cubic CsSbN2 [Fd-3m] was studied in DFT (PBEsol), where its C44 equals 60.28 GPa, its VRH Poisson's ratio equals 0.326, its longitudinal sound speed in the polycrystalline material equals 4.952 km/s, its shear sound speed (polycrystalline) equals 2.514 km/s and its θ_D from the mean sound velocity equals 298.5 K.

rhombohedral Pb2ZnCa4 [R-3m] was studied in N12, where its C44 equals 18.40 GPa, its VRH Poisson's ratio equals 0.235, its longitudinal sound speed in the polycrystalline material equals 3.410 km/s, its shear sound speed (polycrystalline) equals 2.007 km/s and its θ_D from the mean sound velocity equals 211.2 K.